compound  case  method  remark  CBM depth below vacuum [eV]
SiS2  sheet, on the lattice of GeS2  PBE+SOC  -  4.11
ordered Hf$_{0.5}$Zr$_{0.5}$S$_{2}$  two-dimensional crystal  PBE0@PBE  -  4.51
ZrTiSeS3O2  sheet, +2% biaxial strain in its plane  hybrid DFT (HSE06)  doubtful  4.23
WSSe  two-dimensional crystal  WC  doubtful  3.97
BeSiCSe  sheet, on the lattice of BeSiCTe  hybrid DFT (HSE06)  doubtful  4.24
SnPtS2Se2  sheet  PBE0@PBE  doubtful  4.05
MoSSe  two-dimensional crystal, +4.8% in-plane biaxial strain  HSE06@PBE  -  4.21
SnGeSeTe  sheet, -0.8% uniaxial strain in its plane, at right angles to a shortest lattice vector  PBE+D3(BJ)  doubtful  3.45
Zr$_{2}$TiS$_{6}$  two-dimensional crystal, +1.2% in-plane uniaxial strain perpendicular to the shortest lattice vector  HSE03  -  5.36
PbSeO$_{3}$  two-dimensional crystal, -0.75% in-plane biaxial strain  PBE0@PBE  -  1.49
ordered WS$_{1.5}$Se$_{0.5}$  two-dimensional crystal, -1% in-plane uniaxial strain perpendicular to the shortest lattice vector  hybrid DFT (HSE06)  doubtful  3.20
PbSe  two-dimensional crystal  DFT-PBEsol  doubtful  4.33